DFT results

Task: estimate the r2SCAN meta-GGA result for NaPSe3 in P-1.
Answer: formation enthalpy -0.5 eV per atom

Experiment gives CuBiSe2 (phase not stated) a formation enthalpy of -105.9 kJ/mol (298 K, EMF).
Task: estimate the r2SCAN meta-GGA result for orthorhombic CuBiSe₂ in #62.
Answer: formation enthalpy -0.3 eV per atom

Task: estimate the HSE06 hybrid DFT result for monoclinic Ni₃Pd₃C₂ in #5.
Answer: formation enthalpy 0.1 eV per atom

Q: What does GGA-PBEsol give for monoclinic Mg₄ZnCdO₆ in #6?
A: The formation enthalpy is -2.2 eV per atom.

Q: What does PET-OMat-S (machine-learned potential) give for rhombohedral Mn₂AuN in #166?
A: The formation enthalpy is -0.2 eV per atom.

Q: What does r2SCAN meta-GGA give for orthorhombic ZrRh₈Sb₂ in #71?
A: The formation enthalpy is -0.4 eV per atom.

Task: estimate the GGA-PBEsol result for orthorhombic Y₂Zn₈InGa in #71.
Answer: formation enthalpy -0.3 eV per atom

Q: What does GGA-PBEsol give for monoclinic Mg₃S₂Se in #8?
A: The formation enthalpy is -1.3 eV per atom.